First-principles data

AlNb4C2As (P-6m2); SevenNet-0 (machine-learned potential); bulk modulus: 171 GPa
sodium hexafluoroscandate (P21/c), (001)-oriented surface, 4.1 Å film; HISS; electron affinity: 0.89 eV
Mn2TaS6 (C2/m), neutral missing manganese atom, 27-atom cell; r2SCAN+rVV10; density of states within about 0.4 eV of the Fermi level: 0.207 states/eV per atom; spin polarisation near the Fermi level: 32.26 %; net spin moment of the cell: 13.89 μB; largest spin moment on one atom: 3.053 μB
Cd4MgSe5 (I-4), antimony substitutional on selenium (next to 4 Cd), 1 in 15; GGA-PBEsol; net spin moment of the cell: 0.917 μB; largest spin moment on one atom: 0.218 μB
Ti2BN (Cmcm); HSE; density of states within about 0.4 eV of the Fermi level: 0.278 states/eV per atom
AlInPSb (P3m1), (11-20)-oriented surface, 10.6 Å film; mBEEF; electron affinity: 4.01 eV
In2Ag3Au8 (Cmmm), neutral hydrogen interstitial, 26-atom cell; r2SCAN+D4+SOC; density of states within about 0.4 eV of the Fermi level: 0.289 states/eV per atom
NbTi3C2N2 (R3m), (11-20)-oriented surface, 7.6 Å film; vdW-DF3-opt1; work function: 3.74 eV
IrNi3La2Ge4 (Cmm2), indium substitutional on germanium (next to 2 Ir and 2 Ni), 1 in 12; r²SCAN; substitution energy: 0.76 eV
Sn4CdSe5 (I4), neutral cadmium antisite on the selenium site (next to 2 Cd and 4 Sn), 30-atom cell; GGA-PBEsol; mean outward shift of the defect site's first shell of neighbours: 0.011 Å; largest shift of a host atom: 0.101 Å
boron carbide (B13C2), indium substitutional on boron (next to 2 C), 1 in 26; SCAN; density of states within about 0.4 eV of the Fermi level: 0.107 states/eV per atom
Ir3Mn (P-6m2), molybdenum substitutional on manganese, 1 in 9; r²SCAN; substitution energy: -0.79 eV
Ti4Pt3NiGe4 (P-4m2); r²SCAN; lattice constant a: 4.137 Å; lattice constant c: 11.84 Å
Au8Li3 (C2/m); r²SCAN; formation energy: -0.38 eV per atom
Ga2AlIn2P3S3 (Pmm2); PET-MAD-S 1.6 (machine-learned potential); shear modulus (Hill average): 26.21 GPa; Young's modulus (Hill average): 66.67 GPa; highest zone-centre vibration of the computed cell: 443.8 cm⁻¹; energy of mixing from In2Ga3P3S3 and In2Al3P3S3 in the Pmm2 structure: 10.65 meV/atom; Poisson's ratio (Hill average): 0.272; longitudinal speed of sound in a polycrystal: 4.686 km/s
VNbN2 (P-6m2); rVV10; density of states within about 0.4 eV of the Fermi level: 0.357 states/eV per atom